According to r2SCAN+U+rVV10, CoN₂H₆Cl₂ in C2/m has a 3d-projected electron count per Co site in the occupied bands of 7.2, a Co 3d-band center vs. VBM (occupied states) of -2.69 eV, a 2p-projected electron count per N site in the occupied bands of 4.3, a N 2p-band center vs. VBM (occupied states) of -5.46 eV, a 1s-projected electron count per H site in the occupied bands of 0.5 and a H 1s-band center vs. VBM (occupied states) of -6.69 eV. According to r²SCAN, Au₆ZrSc₂ in C2/m has a 3d-projected electron count per Sc site in the occupied bands of 1.9, an occupied Sc 3d band center relative to the Fermi level of -2.60 eV, a 4d-projected electron count per Zr site in the occupied bands of 3.1, an occupied Zr 4d band center relative to the Fermi level of -3.09 eV, a 5d-projected electron count per Au site in the occupied bands of 9.6 and an occupied Au 5d band center relative to the Fermi level of -5.10 eV. At the r2SCAN+rVV10 level, C13H10Cl2N2O in P-1 shows a 2p-projected electron count per N site in the occupied bands of 3.4, a N 2p-band center vs. VBM (occupied states) of -4.47 eV, a 3p-projected electron count per Cl site in the occupied bands of 5.0 and a Cl 3p-band center vs. VBM (occupied states) of -3.36 eV. According to r²SCAN, La2Ir3In5 in Cmc21 has a 5d-projected electron count per La site in the occupied bands of 2.2, an occupied La 5d band center relative to the Fermi level of -2.69 eV, a 4f-projected electron count per La site in the occupied bands of 0.2, an occupied La 4f band center relative to the Fermi level of -1.70 eV, a 5d-projected electron count per Ir site in the occupied bands of 8.1 and an occupied Ir 5d band center relative to the Fermi level of -2.24 eV. According to r²SCAN, Ta₃Ca₂Ba₅O₁₅ in I4/m has a 5p-projected electron count per Ba site in the occupied bands of 5.9, an occupied Ba 5p band center relative to the Fermi level of -10.60 eV, a 5d-projected electron count per Ta site in the occupied bands of 2.4, an occupied Ta 5d band center relative to the Fermi level of -3.12 eV, a 2p-projected electron count per O site in the occupied bands of 5.1 and an occupied O 2p band center relative to the Fermi level of -1.71 eV. According to r2SCAN+rVV10, YLaNa₂Te₄ in P2/m has a 5p-projected electron count per Te site in the occupied bands of 4.8 and a Te 5p-band center vs. VBM (occupied states) of -1.56 eV. At the r²SCAN level, Al₁₀Fe₂Ca in Cmcm shows a 3d-projected electron count per Fe site in the occupied bands of 7.1, an occupied Fe 3d band center relative to the Fermi level of -1.85 eV, a 3p-projected electron count per Al site in the occupied bands of 2.3 and an occupied Al 3p band center relative to the Fermi level of -4.03 eV. At the r²SCAN level, HfGaCuSe₃ in Cmcm shows a 4p-projected electron count per Se site in the occupied bands of 4.6 and a Se 4p-band center vs. VBM (occupied states) of -3.34 eV. At the r2SCAN+rVV10 level, InLa₅Se₈ in I4̄ shows a 5d-projected electron count per La site in the occupied bands of 1.8, a 4f-projected electron count per La site in the occupied bands of 0.2, a La 4f-band center vs. VBM (occupied states) of -2.18 eV, a 5s-projected electron count per In site in the occupied bands of 1.8, an In 5s-band center vs. VBM (occupied states) of -2.91 eV and a 5p-projected electron count per In site in the occupied bands of 1.1. According to r²SCAN, CuPt₄Pd₇ in P3̄m1 has a 4d-projected electron count per Pd site in the occupied bands of 9.3, an occupied Pd 4d band center relative to the Fermi level of -2.64 eV, a 5d-projected electron count per Pt site in the occupied bands of 8.9, an occupied Pt 5d band center relative to the Fermi level of -3.24 eV, a 3d-projected electron count per Cu site in the occupied bands of 9.8 and an occupied Cu 3d band center relative to the Fermi level of -2.16 eV. At the r2SCAN+rVV10 level, C₄H₁₆Ga₂MnN₄S₄ in C2/c shows a 2p-projected electron count per N site in the occupied bands of 4.1, a N 2p-band center vs. VBM (occupied states) of -6.58 eV, a 1s-projected electron count per H site in the occupied bands of 0.6, a H 1s-band center vs. VBM (occupied states) of -7.22 eV, a 3d-projected electron count per Mn site in the occupied bands of 5.2 and a Mn 3d-band center vs. VBM (occupied states) of -2.39 eV. At the r2SCAN+rVV10 level, Sr₄GeS₅ in I4 shows a 4s-projected electron count per Ge site in the occupied bands of 1.9, a Ge 4s-band center vs. VBM (occupied states) of -5.90 eV, a 4p-projected electron count per Ge site in the occupied bands of 1.8, a 3p-projected electron count per S site in the occupied bands of 5.3 and a S 3p-band center vs. VBM (occupied states) of -1.60 eV. According to r2SCAN+U, WFeZn₂O₆ in P2₁/c has a 3d-projected electron count per Zn site in the occupied bands of 9.9, a Zn 3d-band center vs. VBM (occupied states) of -5.79 eV, a 3d-projected electron count per Fe site in the occupied bands of 6.1, a Fe 3d-band center vs. VBM (occupied states) of -3.24 eV, a 5d-projected electron count per W site in the occupied bands of 3.0 and a W 5d-band center vs. VBM (occupied states) of -5.75 eV. At the r²SCAN level, Zr₃Ag₂OF₁₂ in R3̄m shows a 2p-projected electron count per F site in the occupied bands of 5.6 and a F 2p-band center vs. VBM (occupied states) of -4.14 eV. At the r²SCAN level, In₂ZrY in P4/mmm shows a 5p-projected electron count per In site in the occupied bands of 2.2 and an occupied In 5p band center relative to the Fermi level of -2.46 eV. According to r²SCAN, AlY₄Ge₃ in Pmm2 has a 4p-projected electron count per Ge site in the occupied bands of 3.0 and an occupied Ge 4p band center relative to the Fermi level of -2.72 eV. According to r²SCAN, ZrLi₂F₆ in P2₁/c has a 4d-projected electron count per Zr site in the occupied bands of 1.5, a Zr 4d-band center vs. VBM (occupied states) of -2.81 eV, a 2p-projected electron count per F site in the occupied bands of 5.6 and a F 2p-band center vs. VBM (occupied states) of -1.53 eV. According to r²SCAN, Tc₂KCs₃O₈ in C2/m has a 5p-projected electron count per Cs site in the occupied bands of 5.9, a Cs 5p-band center vs. VBM (occupied states) of -9.31 eV, a 3p-projected electron count per K site in the occupied bands of 5.9, a K 3p-band center vs. VBM (occupied states) of -14.23 eV, a 4d-projected electron count per Tc site in the occupied bands of 4.5 and a Tc 4d-band center vs. VBM (occupied states) of -6.63 eV. At the r²SCAN level, Ru₂Y₂La in P4/mbm shows a 4d-projected electron count per Ru site in the occupied bands of 7.6 and an occupied Ru 4d band center relative to the Fermi level of -1.73 eV. According to r²SCAN, Ga₃PdIr₂ in P4/mmm has a 4p-projected electron count per Ga site in the occupied bands of 2.1 and an occupied Ga 4p band center relative to the Fermi level of -5.07 eV. At the r²SCAN level, Ba4GdPd3O12 in C2/m shows a 4d-projected electron count per Pd site in the occupied bands of 7.8, an occupied Pd 4d band center relative to the Fermi level of -3.96 eV, a 2p-projected electron count per O site in the occupied bands of 5.0 and an occupied O 2p band center relative to the Fermi level of -2.28 eV. According to r2SCAN+rVV10, Sc₃SeI₄Cl₃ in P3m1 has a 3d-projected electron count per Sc site in the occupied bands of 1.6, a 4p-projected electron count per Se site in the occupied bands of 4.6, a Se 4p-band center vs. VBM (occupied states) of -1.58 eV, a 5p-projected electron count per I site in the occupied bands of 5.3, an I 5p-band center vs. VBM (occupied states) of -1.85 eV and a 3p-projected electron count per Cl site in the occupied bands of 5.4. At the r²SCAN level, GaZnCu in F4̄3m shows a 3d-projected electron count per Cu site in the occupied bands of 9.7, an occupied Cu 3d band center relative to the Fermi level of -3.68 eV, a 3d-projected electron count per Zn site in the occupied bands of 10, an occupied Zn 3d band center relative to the Fermi level of -7.43 eV, a 4s-projected electron count per Ga site in the occupied bands of 1.5 and an occupied Ga 4s band center relative to the Fermi level of -6.24 eV. At the r²SCAN level, ZnCuTi₄ in P4/mmm shows a 3d-projected electron count per Ti site in the occupied bands of 3.0, an occupied Ti 3d band center relative to the Fermi level of -1.50 eV, a 3d-projected electron count per Cu site in the occupied bands of 9.7, an occupied Cu 3d band center relative to the Fermi level of -3.61 eV, a 3d-projected electron count per Zn site in the occupied bands of 9.9 and an occupied Zn 3d band center relative to the Fermi level of -7.41 eV.